Simulation summary

Ba<sub>2</sub>SrWO<sub>6</sub> (I4/m, #87)
functional: HSE06
calculated bandgap energy: 4.4 eV

CsB2F7 (P1)
functional: r2SCAN0
calculated bandgap energy: 11.6 eV

Sn<sub>2</sub>Sb<sub>2</sub>Te<sub>5</sub> (P-3m1, #164)
functional: r2SCAN+rVV10
calculated bandgap energy: 0.3 eV

BeAlON (Pca2<sub>1</sub>, #29)
functional: HSE06
calculated bandgap energy: 6.3 eV